* Pd3Ni(0001) surface (P63/mmc, no. 194), 4.4 Å thick film: PET-OMat-S (machine-learned potential) γ_surf 1.3 J/m^2
* KLiCu2Cl4(001) surface (I222, no. 23), 12.0 Å thick film: HSE06 hybrid DFT calculated direct gap E_g,dir 3.900 eV
* Ti3In2, (10-11) film, ~8 Å thick ({411} of the parent cubic lattice): r2SCAN meta-GGA density of states N(E) averaged over approximately E_F ± 0.2 eV 0.643 states/eV per atom, spin polarization P close to the Fermi level 9.75 %, max. atomic spin moment m_s 0.884 μ_B
* Ga6N2As3Sb (Pmm2, no. 25): r2SCAN meta-GGA density of states N(E) averaged over approximately E_F ± 0.4 eV 0.067 states/eV per atom
* GeSeTe (C2, no. 5): optB86b-vdW calculated widest gap in the density of states around E_F 0.292 eV, calculated E_LUMO − E_HOMO 0.292 eV
* MgCdSSe (Cm, no. 8), neutral O interstitial (O_{i}), pure-element reservoirs, 36-atom supercell: PBEsol+D3(BJ) (remark: doubtful: it includes the strain energy of another functional's geometry) defect formation enthalpy ΔH_f -1.0 eV
* CaZrO3 (Cmcm), (010) surface, 5.2 Å film: DFT-LDA (remark: doubtful: it includes the strain energy of another functional's geometry) γ_surf 1.7 J/m^2
* Zr2SeTe3, Hf substituting for Zr (next to 6 Te) in a sheet, 1 in 12: HSE12 calculated widest gap in the density of states around E_F 0.395 eV, calculated E_LUMO − E_HOMO 0.395 eV
* MnFeGa (I4mm, no. 107), neutral Fe on the Mn site (Fe_{Mn}), calculated in a cell of 27 atoms: r2SCAN meta-GGA density of states N(E) averaged over approximately E_F ± 0.4 eV 1.003 states/eV per atom, spin polarization P close to the Fermi level -23.18 %, total spin magnetic moment of the cell 41.64 μ_B, max. atomic spin moment m_s 2.761 μ_B
* AuBiAs(001) surface (P213, no. 198), 13.1 Å thick film: BEEF-vdW (remark: doubtful: it includes the strain energy of another functional's geometry) γ_surf 0.4 J/m^2
* Pt2PdNi5 (R3m): DFT (PBEsol) ΔH_f 0.0 eV per atom
* Mg2Co3CuO8 (R3m, no. 160), neutral Cu on the Mg site (Cu_{Mg}) (4-fold site), calculated in a cell of 28 atoms: PBEsol+SOC total spin magnetic moment of the cell 4.992 μ_B, max. atomic spin moment m_s 0.446 μ_B, max. abs. orbital moment on a single atom 0.038 μ_B
* HgAsP (R3m): mTASK average electron effective mass 0.22 mₑ
* TaW8 (I4/mmm, no. 139), neutral W vacancy (V_{W}) (next to 2 Ta and 6 W), Ta-rich limit, 27-atom supercell: r²SCAN+D3(BJ)-ATM (remark: doubtful) defect formation enthalpy ΔH_f 4.1 eV
* NaFeP(101) surface (P4/nmm, no. 129), 6.5 Å thick film: r2SCAN meta-GGA (remark: doubtful) work function 3.5 eV
* MnBiO4 (I41/amd, no. 141): r²SCAN+rVV10 average volume per atom 14 Å3/atom